compound, space group, system, method, remark, result
Al₃As₃GaP, "Amm2, orthorhombic", -, HSE06, -, theoretical width of the largest electronic gap close to EF 2.026 eV; theoretical energy gap between occupied and unoccupied states 2.026 eV
Ba₂Rh, "P3̄m1, trigonal", -, PBEsol, -, electronic DOS in a window of about ±0.4 eV centered on the Fermi energy 0.637 states/eV per atom
Zr5Te4, I4/m, "V substituting for Zr (12-fold site), 1 in 15", PBEsol, -, substitution energy E_sub 1.2 eV
copper germanium sulphide (Cu₂GeS₃), "Imm2, orthorhombic", "Sn_S (next to 2 Cu and 2 Ge), substituted fraction x = 1/15", PBEsol, "doubtful: the average over energy may be far from the value at the Fermi level itself, and can even change the other way", electronic DOS in a window of about ±0.4 eV centered on the Fermi energy 0.185 states/eV per atom
ordered Zr₃In₀.₇₅Ga₀.₂₅, "P4/mmm, tetragonal", "neutral V_In (site 1 of 2), pure-element reservoirs, 32-atom supercell", PBEsol, -, E_form 3.8 eV
MnPt₉Sn₂, "P4/mmm, tetragonal", -, r²SCAN+rVV10, -, electronic DOS in a window of about ±0.4 eV centered on the Fermi energy 0.571 states/eV per atom; spin polarisation in the vicinity of the Fermi level 12.14 %; largest local magnetic moment (spin contribution) 4.239 μ_B
Zn2Hg2S3Se, Pm, -, LDA, doubtful: the gap is so narrow that the bands may be crossed or inverted, theoretical energy gap 0.1 eV
Al₄AsGaSb₄(100) surface, "Imm2, orthorhombic", slab thickness = 4.3 Å, HSE06, -, mean nearest-neighbour distance 2.532 Å; z_max − z_min of the slab's atomic positions 2.945 Å; closest atom–atom distance 2.400 Å
Ag₅LaZn₇, "C2, monoclinic", "neutral V_Ag (site 1 of 3), pure-element reservoirs, 26-atom supercell", r²SCAN, -, E_form 0.2 eV
Al₄Ba₂Ga₃Ge, "P4̄m2, tetragonal", "neutral Ga_Al (site 3 of 3), pure-element reservoirs, 40-atom supercell", r²SCAN, -, E_form -0.2 eV
Hf₂RhRu, "Fm3̄m, cubic", "Ag_Rh, substituted fraction x = 1/8", SevenNet-l3i5 (machine-learned potential), -, substitution energy E_sub 2.4 eV
PtRh₇, "Fm3̄m, cubic", -, optB88-vdW, -, electronic DOS in a window of about ±0.4 eV centered on the Fermi energy 1.438 states/eV per atom
elpasolite F₆FeK₂Na, -, -, DSH, -, theoretical width of the largest electronic gap close to EF 11.31 eV; theoretical energy gap between occupied and unoccupied states 11.31 eV; largest local magnetic moment (spin contribution) 4.544 μ_B
CdHg₂MgTe₄, "R3m, rhombohedral", "Al_Cd, substituted fraction x = 1/4", LDA, doubtful: it includes the strain energy of another functional's geometry, substitution energy E_sub 0.4 eV
Al₂CaPtZn, "I4mm, tetragonal", -, PBEsol, -, lowest zone-center optical phonon frequency (negative if imaginary) 98.89 cm^-1
CrMg₆MnO₈, "P4/mmm, tetragonal", "neutral V_O (next to 4 Mg and 2 Mn), 32 atoms per supercell", LDA, -, electronic DOS in a window of about ±0.4 eV centered on the Fermi energy 0.144 states/eV per atom; spin polarisation in the vicinity of the Fermi level -22.25 %; total magnetic moment per cell 16.84 μ_B; largest local magnetic moment (spin contribution) 4.517 μ_B